Computed values

With PET-MAD-S 1.6 (machine-learned potential), we obtain for HfPd4Zn5 (No. 123) a min. optical phonon freq. at Γ (imag. as negative) of 55.25 cm-1. With HSE06+D3(BJ), we obtain for a Li-on-Sb substitution (LiSb) (site 2 of 3) in SbTe (No. 164) (4.17% Li-doped) a calculated electronic gap between occupied and empty levels of 0.000 eV. With DFT-PBEsol, we obtain for the Fe11Si(010) surface (No. 65) (5.9-Å-thick slab) a DOS within ~0.2 eV of E_F of 1.156 states/eV per atom, a spin polarization near the Fermi level of -33.32 % and a maximum local spin moment of 2.563 μB. Calculations on a neutral Fe vacancy (VFe) (next to 6 Fe and 2 Rh) in Fe7Rh (No. 229) (32-atom cell, Rh-rich growth conditions) with PET-OMat-S (machine-learned potential) yield a formation energy of 2.05 eV. With DFT-PBEsol, we obtain for the WCo(11-20) surface (No. 166) (4.0-Å-thick slab) a work function φ of 4.16 eV. With DFT-PBEsol, we obtain for neutral H at an interstitial site (H_i) in Ca3La2 (No. 166) (35-atom cell, Ca-rich growth conditions) a formation energy of -0.78 eV. Calculations on Zr substituting for Ti in Ti3AlC (Pm-3m) (1 in 24) with DFT-HSE06 yield a substitutional energy of 0.46 eV. With HISS+SOC, we obtain for the TiRhCuSn(110) surface (No. 216) (8.8-Å-thick slab) a calculated bandgap of 0.00 eV. Calculations on NiCoAl5 (P4/mmm) with optB88-vdW yield a DOS within ~0.4 eV of E_F of 0.344 states/eV per atom. Calculations on the BaPdZn2(110) surface (No. 63) (11.8-Å-thick slab) with DFT-r2SCAN yield a work function φ of 3.56 eV. With DFT-HSE06, we obtain for Rb2CaZn2Se4 (C2/m) an avg. NN distance (Se) of 2.477 angstrom. Calculations on the ZnSe(010) surface (No. 59) (6.1-Å-thick slab) with WC yield a calculated E_g (direct) of 1.870 eV. In the lab, bulk ZnSe (F-43m) shows a band gap of 2.82 eV.